Computed values

MgCdO2(110) slab [No. 123], 11.5 Å film / PW91 / conduction band minimum below the vacuum level 3.9 eV